Computed values

With r²SCAN, we obtain for WRhPt3 (C2/c) an optical reflectivity R at 450 nm of 67 %, an optical reflectivity R at 550 nm of 68 %, an optical reflectivity R at 633 nm of 67 % and an optical reflectivity R at 650 nm of 66 %.

With r²SCAN, we obtain for TiTaAu (P4/nmm) an optical reflectivity R at 450 nm of 54 %, an optical reflectivity R at 550 nm of 56 %, an optical reflectivity R at 633 nm of 55 % and an optical reflectivity R at 650 nm of 54 %.

With r²SCAN, we obtain for Ca8Pt2In (C2/m) an optical reflectivity R at 450 nm of 51 %, an optical reflectivity R at 550 nm of 56 %, an optical reflectivity R at 633 nm of 62 % and an optical reflectivity R at 650 nm of 63 %.

Calculations on SrCaZnSi3 (Fmmm) with r²SCAN yield an optical reflectivity R at 450 nm of 45 %, an optical reflectivity R at 550 nm of 30 %, an optical reflectivity R at 633 nm of 28 % and an optical reflectivity R at 650 nm of 28 %.

With r²SCAN, we obtain for Pd6AuBi3 (C2/m) an optical reflectivity R at 450 nm of 56 %, an optical reflectivity R at 550 nm of 57 %, an optical reflectivity R at 633 nm of 59 % and an optical reflectivity R at 650 nm of 59 %.

With r²SCAN, we obtain for Ca3Ni4Al4 (I-43m) an optical reflectivity R at 450 nm of 48 %, an optical reflectivity R at 550 nm of 47 %, an optical reflectivity R at 633 nm of 51 % and an optical reflectivity R at 650 nm of 52 %.

Calculations on ordered Sr0.5Ca0.5Ga2 (Immm) with r²SCAN yield an optical reflectivity R at 450 nm of 33 %, an optical reflectivity R at 550 nm of 49 %, an optical reflectivity R at 633 nm of 53 % and an optical reflectivity R at 650 nm of 53 %.

Calculations on NdScGe (I4/mmm) with r²SCAN yield an optical reflectivity R at 450 nm of 45 %, an optical reflectivity R at 550 nm of 46 %, an optical reflectivity R at 633 nm of 50 % and an optical reflectivity R at 650 nm of 50 %.

Calculations on FePd4Au3 (P4/mmm) with r²SCAN yield an optical reflectivity R at 450 nm of 60 %, an optical reflectivity R at 550 nm of 65 %, an optical reflectivity R at 633 nm of 67 % and an optical reflectivity R at 650 nm of 68 %.

Calculations on YAu2 (Cmcm) with r²SCAN yield an optical reflectivity R at 450 nm of 43 %, an optical reflectivity R at 550 nm of 62 %, an optical reflectivity R at 633 nm of 70 % and an optical reflectivity R at 650 nm of 71 %.

Calculations on RhPtZnAl (P4mm) with r²SCAN yield an optical reflectivity R at 450 nm of 49 %, an optical reflectivity R at 550 nm of 51 %, an optical reflectivity R at 633 nm of 54 % and an optical reflectivity R at 650 nm of 55 %.

Calculations on InSn2Sb3 (I4/mmm) with r2SCAN+rVV10 yield an optical reflectivity R at 450 nm of 81 %, an optical reflectivity R at 550 nm of 82 %, an optical reflectivity R at 633 nm of 79 % and an optical reflectivity R at 650 nm of 79 %.

With r²SCAN, we obtain for Y3Cu2Al (P4/mmm) an optical reflectivity R at 450 nm of 44 %, an optical reflectivity R at 550 nm of 49 %, an optical reflectivity R at 633 nm of 54 % and an optical reflectivity R at 650 nm of 52 %.

With r²SCAN, we obtain for Sc4AuSiN (Cmcm) an optical reflectivity R at 450 nm of 44 %, an optical reflectivity R at 550 nm of 48 %, an optical reflectivity R at 633 nm of 47 % and an optical reflectivity R at 650 nm of 47 %.

With r2SCAN+rVV10, we obtain for Sn4AsSeS2 (P2/m) an optical reflectivity R at 450 nm of 63 %, an optical reflectivity R at 550 nm of 64 %, an optical reflectivity R at 633 nm of 62 % and an optical reflectivity R at 650 nm of 61 %.

Calculations on BaMgIn2Ge (Imm2) with r²SCAN yield an optical reflectivity R at 450 nm of 54 %, an optical reflectivity R at 550 nm of 55 %, an optical reflectivity R at 633 nm of 51 % and an optical reflectivity R at 650 nm of 52 %.

Calculations on TiZn4 (Imma) with r²SCAN yield an optical reflectivity R at 450 nm of 42 %, an optical reflectivity R at 550 nm of 48 %, an optical reflectivity R at 633 nm of 53 % and an optical reflectivity R at 650 nm of 53 %.

With r²SCAN, we obtain for Sr2NiPd3Sn4 (P-4m2) an optical reflectivity R at 450 nm of 49 %, an optical reflectivity R at 550 nm of 59 %, an optical reflectivity R at 633 nm of 65 % and an optical reflectivity R at 650 nm of 66 %.

With r²SCAN, we obtain for Ti2MnNiPd2Al2 (P-4m2) an optical reflectivity R at 450 nm of 54 %, an optical reflectivity R at 550 nm of 53 %, an optical reflectivity R at 633 nm of 52 % and an optical reflectivity R at 650 nm of 51 %.

With r²SCAN, we obtain for YSc2CBi (P4/mmm) an optical reflectivity R at 450 nm of 34 %, an optical reflectivity R at 550 nm of 31 %, an optical reflectivity R at 633 nm of 36 % and an optical reflectivity R at 650 nm of 37 %.

With r²SCAN, we obtain for SrLaAu3 (Cmcm) an optical reflectivity R at 450 nm of 48 %, an optical reflectivity R at 550 nm of 44 %, an optical reflectivity R at 633 nm of 54 % and an optical reflectivity R at 650 nm of 56 %.

Calculations on MnCo (Imma) with r²SCAN yield an optical reflectivity R at 450 nm of 50 %, an optical reflectivity R at 550 nm of 47 %, an optical reflectivity R at 633 nm of 47 % and an optical reflectivity R at 650 nm of 47 %.

Calculations on La6AsSe2S3 (C2/m) with r2SCAN+rVV10 yield an optical reflectivity R at 450 nm of 22 %, an optical reflectivity R at 550 nm of 13 %, an optical reflectivity R at 633 nm of 21 % and an optical reflectivity R at 650 nm of 29 %.

With r²SCAN, we obtain for Rh2TaIn (I4/mmm) an optical reflectivity R at 450 nm of 56 %, an optical reflectivity R at 550 nm of 54 %, an optical reflectivity R at 633 nm of 48 % and an optical reflectivity R at 650 nm of 48 %.